Calculated properties

Within MACE-MPA-0 (machine-learned potential), CdPb$_3$S$_2$Se$_2$ in R$\bar{3}$m is found to have a minimum optical phonon frequency ω$_{min}$ at the Γ point (imaginary modes negative) of 34.49 1/cm.

Within hybrid DFT (HSE06), α-magnesium pyrovanadate (-2% uniaxial strain parallel to [010]) is found to have a minimum optical phonon frequency ω$_{min}$ at the Γ point (imaginary modes negative) of 119.5 1/cm.

Within SevenNet-0 (machine-learned potential), Ca$_2$LuO$_6$Ru in C2/m is found to have a minimum optical phonon frequency ω$_{min}$ at the Γ point (imaginary modes negative) of 63.06 1/cm.

Ca$_2$O$_6$RuTa in C2/m was studied in MACE-MPA-0 (machine-learned potential), where its minimum optical phonon frequency ω$_{min}$ at the Γ point (imaginary modes negative) equals 87.24 1/cm.